Formula  System  Theory  Remark  Result
bare W(110)  reaction [C4H9S]* + SiH3(NiPr2) → NiPr2* + [C4H9S]SiH3 (SiH3(NiPr2) = (diisopropylamino)silane) at a full inhibitor layer of butanethiol (bound by BuSH → C4H9S* + ½ H2; 6.1 per nm²), less one molecule per cell,, 1.48 nm² cell  rev-vdW-DF2//r2SCAN+rVV10  not checked against measurements; from a constrained structure, not a true saddle; the reference layer relaxed to a lower form  transition-state energy relative to the separated reactants 2.65 eV; transition-state energy relative to the adsorbed state 3.12 eV
β-Si3N4(0001) with 6.0 OH and 6.0 NH per nm², carrying the product of O-H* + Ru(cymene)(chd) → O-Ru(cymene)(chd·H)*  reaction Ru(cymene)(chd·H)* + H2 → Ru(chd·H)(H2)* + cymene, at a gas pressure of 10 Pa, in a 1.50 nm² simulation cell  transition-state theory on rev-vdW-DF2//r2SCAN+rVV10  not checked against measurements; a lower path may exist; from a constrained structure, not a true saddle; the slab has a lower form; with estimated vibrations  common logarithm of the net per-site reaction rate in s⁻¹ at 150 °C, competition from other reactions ignored -14.0; common logarithm of the net per-site reaction rate in s⁻¹ at 250 °C, competition from other reactions ignored -10.3; common logarithm of the net per-site reaction rate in s⁻¹ at 350 °C, competition from other reactions ignored -7.9; common logarithm of the net per-site reaction rate in s⁻¹ at 450 °C, competition from other reactions ignored -6.1
TiN(111), with a full layer of O in the places of the next N, and H on one O in three, carrying the product of O-H* + MoCp2H2 → O-MoH(C5H5)2* + H2  reaction MoH(C5H5)2* + H2 → MoH2(C5H5)* + CpH, at a gas pressure of 10 Pa, in a 0.93 nm² simulation cell  transition-state theory on rev-vdW-DF2//r2SCAN+rVV10  not checked against measurements; from a constrained structure, not a true saddle; the precursor's own reaction is doubtful; the reference surface relaxed to a lower form; with estimated vibrations  common logarithm of the net per-site reaction rate in s⁻¹ at 150 °C, competition from other reactions ignored -10.9; common logarithm of the net per-site reaction rate in s⁻¹ at 250 °C, competition from other reactions ignored -8.3; common logarithm of the net per-site reaction rate in s⁻¹ at 350 °C, competition from other reactions ignored -6.5; common logarithm of the net per-site reaction rate in s⁻¹ at 450 °C, competition from other reactions ignored -5.2
(2×1)-reconstructed Si₀.₅Ge₀.₅(100) with each dimer atom capped by one H  reaction Ru(dmbd)(CO)3 → Ru(dmbd)(CO)2* + CO (Ru(dmbd)(CO)3 = tricarbonyl(2,3-dimethylbutadiene)ruthenium), at a gas pressure of 10 Pa, in a 1.22 nm² simulation cell  transition-state theory on r2SCAN+rVV10  not checked against measurements; one random arrangement of the alloy; with estimated vibrations  Arrhenius desorption energy E_des of the gaseous product, T = 250 °C 0.06 eV; log10 of the prefactor of desorption of the gaseous product in s⁻¹ at 250 °C 12.5; common logarithm of k_des in s⁻¹ for the volatile product at 250 °C 11.9
(2×1)-O/Mo(110) with 1/2 ML of O at 3-fold sites  tetrakis(dimethylamido)hafnium adsorbed on a full inhibitor layer of aniline (bound by aniline → C6H6N* + ½ H2; 3.9 per nm²), lateral cell area: 1.82 nm²  optB88-vdW//r2SCAN+rVV10  not checked against measurements  ΔE_ads for the molecularly adsorbed state (negative = stable) -0.98 eV
clean (0001) facet of Ru  tetrakis(dimethylamido)hafnium adsorbed on a full inhibitor layer of CF3C2H4SH (bound by CF3C2H4SH → C3H4SF3* + ½ H2; 5.7 per nm²), less one molecule per cell,, lateral cell area: 1.57 nm²  optB88-vdW//r2SCAN+rVV10  not checked against measurements; the reference layer relaxed to a lower form  ΔE_ads for the molecularly adsorbed state (negative = stable) -0.75 eV
pristine amorphous HfO₂  reaction RuCp2 → Ru(C5H5)* + C5H5* (RuCp2 = bis(cyclopentadienyl)ruthenium), at a gas pressure of 10 Pa, in a 1.19 nm² simulation cell  transition-state theory on rev-vdW-DF2//r2SCAN+rVV10  this method missed its lab check on sticking probabilities; an approximate top, which may be no true saddle; one patch of a glass that a learned potential made  Arrhenius activation energy Ea with the adsorbed state as initial state, T = 250 °C 1.84 eV; lg(k/s⁻¹) for the reaction starting from the adsorbed state, 250 °C -4.8; log10 of the back-reaction rate constant in s⁻¹ at 250 °C 0.7; log10 of forward reaction events per site per second at 250 °C, disregarding the reverse reaction -9.1
clean (111) facet of Cu  reaction [C3H7O]* + HfCp(NMe2)3 → NMe2* + [C3H7O]Hf(C5H5)(NMe2)2 (HfCp(NMe2)3 = (cyclopentadienyl)tris(dimethylamido)hafnium) at a full inhibitor layer of isopropanol (bound by iPrOH → C3H7O* + ½ H2; 3.4 per nm²), lateral cell area: 1.48 nm²  rev-vdW-DF2//r2SCAN+rVV10  not checked against measurements; an unconfirmed saddle  transition-state energy relative to the separated reactants 1.37 eV; transition-state energy relative to the adsorbed state 1.95 eV
product state of O-H* + Mo(PhEt)2 → O-Mo(PhEt)(PhEt·H)* on a-Al₂O₃ at 7.2 OH nm⁻²  reaction Mo(PhEt)(PhEt·H)* + H2 → MoH(PhEt)* + PhEt·H2, at a gas pressure of 10 Pa, in a 2.22 nm² simulation cell  transition-state theory on r2SCAN+rVV10  not checked against measurements; one patch of a glass that a learned potential made; the slab has a lower form; with estimated vibrations  Arrhenius desorption energy E_des of the gaseous product, T = 250 °C 1.15 eV; log10 of the prefactor of desorption of the gaseous product in s⁻¹ at 250 °C 19.5; common logarithm of k_des in s⁻¹ for the volatile product at 250 °C 8.4
wurtzite CoO(0001) with 5.7 bridging OH per nm² (a model of cobalt's native oxide), carrying the product of O-H* + RuCpEt(CO)2 → O-RuEt(CO)2* + CpH  H2 adsorbed, lateral cell area: 1.40 nm²  r2SCAN+rVV10  -  shortest H–Co distance between the molecule and the surface (H in the molecule, Co in the surface) 2.71 Å; q_Bader of the adsorbed molecule -0.01 e
amorphous SiO₂ with 4.1 OH/nm²  reaction Ir(MeCp)(chd) → Ir(MeCp)* + chd (Ir(MeCp)(chd) = (1,3-cyclohexadiene)(methylcyclopentadienyl)iridium), at a gas pressure of 10 Pa, in a 1.45 nm² simulation cell  transition-state theory on ωB97M-V//r2SCAN+rVV10  r2SCAN+rVV10 missed its lab check on sticking probabilities; one patch of a glass that a learned potential made; the adsorbed product is no minimum; the products lie above the transition state; the slab has a lower form; with estimated vibrations  common logarithm of the net per-site reaction rate in s⁻¹ at 150 °C, competition from other reactions ignored -34.3; common logarithm of the net per-site reaction rate in s⁻¹ at 250 °C, competition from other reactions ignored -27.0; common logarithm of the net per-site reaction rate in s⁻¹ at 350 °C, competition from other reactions ignored -22.0; common logarithm of the net per-site reaction rate in s⁻¹ at 450 °C, competition from other reactions ignored -18.4
amorphous WO3 with 4.1 OH per nm² (a model of tungsten's native oxide)  MoO2Cl2 adsorbed on a full inhibitor layer of butylphosphonic acid (bound by BuPO3H2 + OH* → PC4H10O3* + H2O; 1.4 per nm²), 1.46 nm² cell  ωB97M-V//r2SCAN+rVV10  not checked against measurements; includes a rearrangement of the surface; one patch of a glass that a learned potential made  ΔE_ads for the molecularly adsorbed state (negative = stable) -0.70 eV
wurtzite-phase ZnO(0001) hydroxylated to a coverage of 5.6 bridge-bonded OH per nm²  reaction O-[C3H9Si]* + HfCl4 → O-HfCl3* + [C3H9Si]Cl at a full inhibitor layer of (dimethylamino)trimethylsilane (bound by SiMe3(NMe2) + H* → SiC3H9* + C2H7N; 2.8 per nm²), at a gas pressure of 10 Pa, in a 1.44 nm² simulation cell  transition-state theory on HSE06-D3(BJ)//r2SCAN+rVV10  not checked against measurements; from a constrained structure, not a true saddle; the polar slab has an unscreened field; the top may be a constrained point on the way into the layer; with estimated vibrations  Arrhenius activation energy Ea with the adsorbed state as initial state, T = 250 °C 0.50 eV; lg(k/s⁻¹) for the reaction starting from the adsorbed state, 250 °C 7.3; log10 of the probability of reaction per gas-surface collision at 250 °C -6.1
clean (0001) facet of Co  reaction [C4H9O3P]H* + MoCl5 → [C4H9O3P]MoCl4* + HCl at a full inhibitor layer of butylphosphonic acid (bound by BuPO3H2 → PC4H10O3* + ½ H2; 5.4 per nm²), at a gas pressure of 10 Pa, in a 1.47 nm² simulation cell  transition-state theory on optB88-vdW//r2SCAN+rVV10  not checked against measurements; from a constrained structure, not a true saddle; the adsorbed precursor is ionized, so this holds only at about one per cell; with estimated vibrations  lg(k/s⁻¹) for the reaction starting from the adsorbed state, 400 °C -27.4
hydroxyl-covered hexagonal La₂O₃(0001) (OH coverage 10.0 nm⁻²)  tricarbonyl(trimethylenemethane)ruthenium adsorbed on a full inhibitor layer of aniline (bound by aniline + OH* → C6H6N* + H2O; 3.3 per nm²), lateral cell area: 1.20 nm²  rev-vdW-DF2//r2SCAN+rVV10  not checked against measurements; includes a rearrangement of the surface; the slab has a lower form; the surface has many forms, and lower ones may exist  ΔE_ads for the molecularly adsorbed state (negative = stable) -0.63 eV
amorphous Ta₂O₅ with 4.7 OH/nm²  reaction Ru(cymene)(chd) → Ru(cymene)* + chd (Ru(cymene)(chd) = (1,3-cyclohexadiene)(p-cymene)ruthenium), lateral cell area: 1.27 nm²  optB88-vdW//r2SCAN+rVV10  not checked against measurements; one patch of a glass that a learned potential made; the slab has a lower form  reaction energy with the products still adsorbed, referenced to the separated reactants 0.57 eV; overall reaction energy, separated reactants to separated products 1.49 eV; by-product desorption energy 0.92 eV
Ge(100)-(2×1), with one H on each dimer atom  reaction Ge-H* + MoOCl4 → Ge-MoOCl3* + HCl, 1.28 nm² cell  rev-vdW-DF2//r2SCAN+rVV10  not checked against measurements  reaction energy with the products still adsorbed, referenced to the separated reactants -0.46 eV; overall reaction energy, separated reactants to separated products -0.24 eV; by-product desorption energy 0.22 eV
hydroxylated m-ZrO₂(1̄11) slab carrying 4.5 bridging OH per nm²  tetrakis(dimethylamido)zirconium adsorbed on a full inhibitor layer of acetylacetone (enol) (bound by Hacac + OH* → C5H7O2* + H2O; 3.0 per nm²), at a gas pressure of 10 Pa, in a 1.33 nm² simulation cell  transition-state theory on r2SCAN+rVV10  not checked against measurements; with estimated vibrations  base-10 logarithm of the equilibrium fractional coverage of the intact adsorbate at 250 °C, without reactions -9.5
amorphous MoO3 with 4.1 OH per nm² (a model of molybdenum's native oxide), carrying the product of O-H* + Ru(EtCp)2 → O-Ru(EtCp)* + EtCpH  H2 adsorbed, 1.46 nm² cell  HSE06-D3(BJ)//r2SCAN+rVV10  not checked against measurements; one patch of a glass that a learned potential made; the reference surface relaxed to a lower form  ΔE_ads for the molecularly adsorbed state (negative = stable) -0.12 eV
clean C54-TiSi₂(001)  reaction C5H13O2Si* + H2O → C5H14O2Si + OH* at a full inhibitor layer of trimethoxy(propyl)silane (bound by Si(nPr)(OMe)3 → SiC5H13O2* + CH3O*; 1.3 per nm²), at a gas pressure of 10 Pa, in a 1.57 nm² simulation cell  transition-state theory on optB88-vdW//r2SCAN+rVV10  r2SCAN+rVV10 missed its lab check on layers' densities and losses; the slab has a lower form  Arrhenius activation energy Ea with the adsorbed state as initial state, T = 250 °C 0.50 eV; lg(k/s⁻¹) for the reaction starting from the adsorbed state, 250 °C 7.5; log10 of the back-reaction rate constant in s⁻¹ at 250 °C 5.4; Arrhenius desorption energy E_des of the gaseous product, T = 250 °C 1.53 eV; common logarithm of k_des in s⁻¹ for the volatile product at 250 °C 5.9; log10 of the probability of reaction per gas-surface collision at 250 °C -1.1